Calculated properties

amorphous mixed oxide of indium, gallium and zinc in the atomic proportions 2:3:1, O atom (neighbours Zn at 1.97 Å (which has 5 O), Ga at 1.98 Å (5 O), In at 2.24 Å (5 O), In at 2.41 Å (5 O)), non-defective cell, melt-quench realization 4, spectrum broadened by 1 eV, photon energies calibrated using the experimental ZnO peak by LAK with a full core hole on r2SCAN geometries (remark: such values missed their lab check; a learned potential made the glass) => O K-edge XANES onset energy at σ = 0.25 Mb 531.49 eV, intensity-weighted mean energy of the O K-edge absorption (528–548 eV) 538.42 eV, position of the 1st of 3 absorption peaks at the O K edge 533.1 eV, photon energy of O K-edge absorption peak 2 of 3 537.0 eV, E_peak (O K-edge absorption, peak 3 of 3) 544.6 eV
monoclinic ZrO₂ (P2₁/c), Ta_Zr-Y_Zr, charge -1, spin 1/2, about C1 symmetry, nucleus: Zr with 7 O at 2.07 to 2.26 Å, 3.46 Å from the atom with the most spin by DD-PBE0 on HSE06 geometries (remark: hardly checked against measurements for such a metal; the isotropic part is numerically unsure by about 3 MHz; the isotropic part lacks core polarization) => isotropic ⁹¹Zr HFCC -4.85 MHz
Ge(100)-p(2×2) (clean, buckled dimers), N atom (bonded to N and C, and to Ge of the surface) of intact adsorbed benzotriazole, coverage = 0.78/nm2 by r2SCAN+rVV10 => length of the N–N bond 1.30 Å, interatomic distance between bonded N and C atoms 1.37 Å, interatomic distance of the N-Ge bond (adsorbate to substrate) 2.05 Å, height along the surface normal, measured from the adsorbate-free slab's topmost heavy atom 1.1 Å
monoclinic HfO₂, Sn_Hf-Nᵢ, lowest-energy configuration for each charge state by DD-r2SCAN (remark: the supercell may bias an open shell's anisotropy; not checked against measurements) => dE_f/dε for biaxial strain in the (001) plane, tension positive, q = 0 -143 meV/%, formation energy change per unit tensile strain under [100] uniaxial stress, defect charge 0 44 meV/%
a-Si:H with 10 at.% H (H₁₂Si₁₀₈ model), reaction Si-Si + HBr → Si-Br + H-Si of one molecule with one Si-Si bond, at one 2.33 Å bond picked for a low transition state, with the attacked Si bonded to 4 Si, and the leaving Si to 4 Si at angles of 89°, 111° and 134° to the bond, at the transition state by r2SCAN+rVV10 (remark: a learned potential made the glass; other bonds change too; the attacked bond doesn't fully break) => ν_imag (rest of the glass frozen) 354 cm⁻¹, d(Si_attacked–Si_leaving) 2.51 Å, Si–Br distance (attacked atom to the molecule's Br) 3.19 Å, d(Br_molecule–H_transferred) 2.02 Å, distance between the leaving Si and the transferred H 1.76 Å
bixbyite In₂O₃, Al_In-N_O, charge +2, spin 1/2, on the In site with 6 O at a mean 2.19 Å, about C1 symmetry, nucleus: In with 5 O at 2.16 to 2.19 Å and 1 N at 2.53 Å, 2.53 Å from the atom with the most spin by DD-PBE0 on HSE06 geometries => CQ(¹¹⁵In) 156 MHz, N↑ − N↓ in the atom's Voronoi cell -0.003 electrons
the aqueous conversion of [Hf(HPO4)2(OH)(H2O)2]⁻ (pentagonal bipyramidal, singlet, ligand bound by 4 phosphoryl O, protonated at phosphoryl O ×2) to [Hf(HPO4)(H2PO4)(OH)2(H2O)2]⁻ (pentagonal bipyramidal, singlet, ligand bound by 3 phosphoryl O, protonated at phosphoryl O ×3), balanced by liquid water; ligand, in any protonation state: phosphate by LC-ωPBE-D3(BJ)/SMD//B3LYP-D4 with no outer waters (remark: not checked against measurements) => standard Gibbs energy change (ΔG°, 25 °C) 13.7 kJ/mol
gaseous SeH(SiH3), name: hydrido(silyl)selenium by G0W0@ωB97X-D3(BJ)//ωB97X-D3(BJ) (remark: not checked against measurements) => EB of occupied level 7 (numbered from the HOMO, degenerate levels grouped) 22.4 eV